Simulation summary

Calculations on a neutral antimony vacancy (V_Sb) in GaIn2As2Sb (space group P-3m1) (biaxial ε∥ = -0.8%, (0001) plane in the ordered lattice's basis, cell size 24 atoms, μi at pure-element values) with GGA-PBE yield a defect formation energy of 0.02 eV. Calculations on a neutral native silicon interstitial (Si_i) in ordered Ge0.2Si0.8 (space group R3m) (30-atom cell, Ge-rich growth conditions) with MACE-MPA-0 (machine-learned potential) yield a defect formation energy of 2.83 eV. With rev-vdW-DF2, we obtain for a neutral W-on-Mo antisite (next to 3 S and 3 Te) in WMoS2Te2 (space group P3m1) (36-atom cell, from the pure elements) a defect formation energy of 0.41 eV. Calculations on a neutral selenium vacancy (V_Se) (next to 3 Ta) in TaMoS2Se2 (space group P3m1) (24-atom cell, chemical potentials of the pure elements) with PBE+D3(BJ) yield a defect formation energy of 2.53 eV. Calculations on a neutral tellurium vacancy (V_Te) (next to 6 Sb) in BiSbTe3 (space group C2/m) (30-atom cell, chemical potentials of the pure elements) with PET-OMat-S (machine-learned potential) (remark: doubtful: it includes the strain energy of another functional's geometry) yield a defect formation energy of 1.34 eV. Calculations on a neutral Te vacancy in Ga4TeSe3 (space group P3m1) (32-atom cell, from the pure elements) with PBE+D3 (remark: doubtful: it includes the strain energy of another functional's geometry) yield a defect formation energy of 1.80 eV. Calculations on a neutral chlorine vacancy (V_Cl) (5-fold site) in MnNa2Cl4 (space group Pbam) (28-atom cell, chemical potentials of the pure elements) with GGA-PBEsol yield a defect formation energy of 3.83 eV. Calculations on a neutral native carbon interstitial (C_i) in beta-carborundum (54-atom cell, C-rich growth conditions) with GGA-PBE (remark: doubtful: it includes the strain energy of another functional's geometry) yield a defect formation energy of 7.67 eV.